Calculated properties

crystal; system; theory; remark; result
the aqueous cleavage of the Si-N bond of Si(NHSiH3)2(NH2)-NH2 (a cluster model of silicon nitride) by H2F3⁻; 3 further explicit waters, etchant at 1 mol/L, an alternative to the lowest path found, associative path; PBE0-D3(BJ)/SMD//B3LYP-D4; "this method missed its lab check; ωB97M-V's Si-N barriers are far below those from measured etch rates"; Gibbs energy of activation at 25 °C taken as the largest increase from the reactants or any preceding minimum 36.7 kJ mol⁻¹
amorphous In-Zn mixed oxide with a molar In-to-Zn ratio of 1:2; "O atom (bonded to 1 In and 3 Zn; 3.06 Å from the defect) at an O vacancy with one H 4.2 Å away (charge -1; as H on metal; the missing O was bonded to 2 In and 2 Zn; the metals nearest to the vacant site are In at 1.6 Å, Zn at 2.0 Å, Zn at 2.5 Å, In at 3.1 Å and Zn at 3.3 Å)"; r²SCAN; "not checked against measurements; a learned potential made the glass; it may ionize in a larger cell; metals trap two of the electrons, and in HSE06 such forms are almost never as stable as charge +1; without the cell's charged background, about 0.2 eV higher per unit of positive charge; with the core hole its sign may differ"; "initial-state O 1s binding energy relative to the average for oxygen in the defect-free film 0.01 eV; ΔEB(O 1s, initial state) with respect to the same site in the defect-free cell -0.05 eV"